{"compound": "CaPbS2", "space_group": "R-3m", "method": "r2SCAN meta-GGA", "static dielectric constant": 29.4}
{"compound": "Ba3Ca2SnS6", "space_group": "C2, No. 5", "method": "r2SCAN meta-GGA", "static dielectric constant": 22.3}
{"compound": "Rb2PbZnF6", "space_group": "Fm-3m, No. 225", "system": "under an applied pressure of 2.5 GPa", "method": "GGA-PBEsol", "static dielectric constant": 15.4}
{"compound": "Na2AgCl3", "space_group": "I4/mmm", "method": "r2SCAN meta-GGA", "static dielectric constant": 7.3}